{"formula": "trigonal HfSiC2", "sg": "P3m1, #156", "case": "neutral carbon vacancy (site 4 of 6), 36-atom supercell, referenced to the pure elements", "xc": "GGA-PBEsol", "formation energy [eV]": 1.5}
{"formula": "monoclinic InGa5Te6", "sg": "Cm, #8", "case": "neutral gallium vacancy (site 5 of 5), 36-atom supercell, referenced to the pure elements", "xc": "PBE+D3(BJ)", "formation energy [eV]": 2.1}
{"formula": "trigonal CSi3", "sg": "P3m1, #156", "case": "neutral silicon vacancy (next to 1 C), in the silicon-rich limit, using a cell of 36 atoms", "xc": "PET-MAD-S 1.6 (machine-learned potential)", "formation energy [eV]": -0.5}
{"formula": "tetragonal ZrNbCN", "sg": "P4/mmm, #123", "case": "neutral carbon vacancy, +3.6% biaxial strain in the (001) plane of the ordered structure, 32-atom supercell, referenced to the pure elements", "xc": "PET-OMAD-S (machine-learned potential)", "formation energy [eV]": 0.2}
{"formula": "rhombohedral Cu2InAlO4", "sg": "R-3m, #166", "case": "neutral aluminum vacancy, 32-atom supercell, referenced to the pure elements", "xc": "GGA-PBEsol", "formation energy [eV]": 8.9}
{"formula": "In3GaSe3S", "sg": "P3m1", "case": "neutral S vacancy, 32-atom cell, from the pure elements", "xc": "DFT-LDA", "remark": "doubtful: it includes the strain energy of another functional's geometry", "formation energy [eV]": 2.7}
{"formula": "trigonal Ga3BP3Sb", "sg": "P3m1, #156", "case": "neutral phosphorus antisite on the gallium site (site 2 of 3), 32-atom supercell, referenced to the pure elements", "xc": "GGA-PBE", "remark": "doubtful: it includes the strain energy of another functional's geometry", "formation energy [eV]": 2.1}
{"formula": "rhombohedral Sr2LaRuO6", "sg": "R-3, #148", "case": "neutral oxygen vacancy, 30-atom supercell, referenced to the pure elements", "xc": "GGA-PBE", "remark": "not the ground state; doubtful: it includes the strain energy of another functional's geometry", "formation energy [eV]": 3.1}
{"formula": "tetragonal Li2FeNiO4", "sg": "I-4m2, #119", "case": "neutral lithium vacancy (site 1 of 2), 32-atom supercell, referenced to the pure elements", "xc": "r2SCAN meta-GGA", "remark": "doubtful: it includes the strain energy of another functional's geometry", "formation energy [eV]": 3.8}
{"formula": "trigonal In2GaP3", "sg": "P3m1, #156", "case": "neutral gallium vacancy, +0.5% biaxial strain in the (0001) plane (cubic {111}), 24-atom supercell, referenced to the pure elements", "xc": "GGA-PBEsol", "remark": "doubtful", "formation energy [eV]": 4.0}
{"formula": "monoclinic Ge4Si3", "sg": "Cm, #8", "case": "neutral silicon vacancy (site 5 of 6), in the germanium-rich limit, using a cell of 42 atoms", "xc": "GGA-PBEsol", "formation energy [eV]": 2.5}
{"formula": "trigonal Hf3SnSe8", "sg": "P-3m1, #164", "case": "neutral selenium vacancy (next to 3 Hf), 36-atom supercell, referenced to the pure elements", "xc": "r²SCAN+D3(BJ)", "formation energy [eV]": 2.2}
{"formula": "NaYS2", "sg": "R-3m", "case": "neutral Y vacancy, 28-atom cell, from the pure elements", "xc": "DFT-LDA", "remark": "doubtful: it includes the strain energy of another functional's geometry", "formation energy [eV]": 10.3}
{"formula": "trigonal WMoSeTe3", "sg": "P3m1, #156", "case": "neutral tungsten antisite on the selenium site, 24-atom supercell, referenced to the pure elements", "xc": "GGA-PBE", "remark": "doubtful: it includes the strain energy of another functional's geometry", "formation energy [eV]": 5.2}
{"formula": "C14 HfAl2", "case": "neutral interstitial boron, in the aluminum-rich limit, using a cell of 36 atoms", "xc": "GGA-PBE", "formation energy [eV]": 2.2}
{"formula": "trigonal Ba3Sr2Ta2Nb2O15", "sg": "P3m1, #156", "case": "neutral native niobium interstitial, 24-atom supercell, referenced to the pure elements", "xc": "GGA-PBEsol", "remark": "doubtful", "formation energy [eV]": 1.7}
{"formula": "WS2", "case": "neutral sulfur vacancy in a sheet, in the sulfur-rich limit, using a cell of 36 atoms", "xc": "PET-OMat-S (machine-learned potential)", "formation energy [eV]": 3.0}
{"formula": "L12 AuCu3", "sg": "Pm-3m", "case": "neutral N interstitial, 32-atom cell, Au-rich", "xc": "SCAN", "remark": "doubtful: it includes the strain energy of another functional's geometry", "formation energy [eV]": 1.4}
{"formula": "InAlN2", "sg": "R-3m", "case": "neutral Li interstitial, under -0.5% of biaxial strain in the (0001) plane (on the ordered crystal's own axes), 28-atom cell, from the pure elements", "xc": "PBE+D3(BJ)", "remark": "doubtful: it includes the strain energy of another functional's geometry", "formation energy [eV]": 3.1}
{"formula": "rhombohedral In2PAs", "sg": "R3m, #160", "case": "neutral indium vacancy (next to 1 As and 3 P), 28-atom supercell, referenced to the pure elements", "xc": "MACE-MPA-0 (machine-learned potential)", "formation energy [eV]": 2.6}
{"formula": "La5Bi3", "sg": "P63/mcm", "case": "neutral B interstitial, 32-atom cell, La-rich", "xc": "GGA-PBE", "formation energy [eV]": 0.0}
{"formula": "orthorhombic LiGe2N3", "sg": "Cmc21, #36", "case": "neutral nitrogen vacancy (3-fold site), 36-atom supercell, referenced to the pure elements", "xc": "GGA-PBEsol", "formation energy [eV]": 3.1}
{"formula": "α-Ga4GeO8", "sg": "C2/m, #12", "case": "neutral oxygen vacancy (next to 1 Ga and 2 Ge), 26-atom supercell, referenced to the pure elements", "xc": "GGA-PBEsol", "formation energy [eV]": 4.3}
{"formula": "Ta2NbN3", "sg": "Pmc21", "case": "neutral H interstitial, 24-atom cell, from the pure elements", "xc": "BLYP", "remark": "doubtful: it includes the strain energy of another functional's geometry", "formation energy [eV]": 0.9}